Simulation summary

| Crystal | Case | Method | Remark | In 3d XPS binding energy shift vs. the mean over In atoms in the defect-free film [eV] |
|---|---|---|---|---|
| a-InGaZnO4 model prepared by cooling at 270 K/ps | In atom (with a share of the trapped electrons; neighbours O at 2.06, 2.15 and 2.63 Å; nearest metal In at 2.83 Å; 3.51 Å from the defect) at an O vacancy holding one H (charge -1; as H on metal; the missing O was bonded to 2 In, 1 Ga and 1 Zn; nearest metals Ga at 1.8 Å, Zn at 1.9 Å, In at 2.3 Å, In at 3.5 Å and In at 3.6 Å) | HSE06 ΔSCF on r2SCAN geometries | not checked against measurements; a learned potential made the glass; metals trap two of the electrons, and in HSE06 such forms are almost never as stable as charge +1; includes a lasting rearrangement of the glass; without the cell's charged background, about 0.2 eV higher per unit of positive charge | 0.05 |